CuFe(PO4)2 in P1 by r²SCAN+U => magnetisation 0.25 T, spin polarisation at Fermi level 99 %
La₃GaC in No. 12 by r²SCAN => magnetisation 0.044 T, spin polarisation at Fermi level 6 %
Eu₂RuRh₄B₄ in No. 69 by r²SCAN => magnetisation 1.00 T, spin polarisation at Fermi level 47 %
SrMg₃₀CrO₃₂ in No. 123 by r²SCAN+U => magnetisation 0.076 T